First-principles data

LaPtSiN in P4/nmm by HISS => density of states within about 0.2 eV of the Fermi level 0.267 states/eV per atom
InGa3NSb3 in P3m1 by HISS => density of states within about 0.2 eV of the Fermi level 0.100 states/eV per atom
RhCd in P2<sub>1</sub>3, no. 198 by HSE03 => density of states within about 0.2 eV of the Fermi level 0.712 states/eV per atom
CaRhF<sub>6</sub> in R-3, no. 148 by DFT (LDA) => density of states within about 0.2 eV of the Fermi level 0.923 states/eV per atom, spin polarisation near the Fermi level -95.49 %, largest spin moment on one atom 0.526 μB
CaAu2AgZn2 in P-3m1 by DFT-PBEsol => density of states within about 0.2 eV of the Fermi level 0.327 states/eV per atom, Drude plasma energy (mean over directions) 6.235 eV, Drude plasma energy (in the basal plane) 6.804 eV, Drude plasma energy (along c) 4.902 eV, resistivity times mean free path, ρλ (mean over directions) 12.19 10⁻¹⁶ Ω m², resistivity times mean free path, ρλ (in the basal plane) 10.31 10⁻¹⁶ Ω m²
Mg<sub>2</sub>ScPb in P4/mmm, no. 123 by MVS => density of states within about 0.2 eV of the Fermi level 0.349 states/eV per atom, mean Fermi velocity 6.729 10⁵ m/s
Sr<sub>3</sub>InO in Pm-3m, no. 221, -1% biaxial strain in the (001) plane by AM05 => density of states within about 0.2 eV of the Fermi level 0.943 states/eV per atom, energy relative to the unstrained cell 0.727 meV/atom, mean in-plane stress, positive in tension -0.434 GPa
Ag<sub>3</sub>Sc<sub>2</sub>Au<sub>2</sub>Zn in P-4m2, no. 115 by BLYP => density of states within about 0.2 eV of the Fermi level 0.498 states/eV per atom